clean Mo(110), inhibitor layer of FC6H4NH2 (bound by FC6H4NH2 → C6H5NF* + ½ H2), supercell area 1.54 nm², surface density 0.7 molecules per nm² / r²SCAN+rVV10 / ⟨d(N–Mo)⟩ for bonds to the surface 2.22 angstrom / ⟨d(C–Mo)⟩ for bonds to the surface 2.39 angstrom / average total Bader charge of the largest chemisorbed fragment of a molecule -1.58 e / μ_cell(inhibited) − μ_cell(uninhibited), positive for the positive end outward 0.37 e Å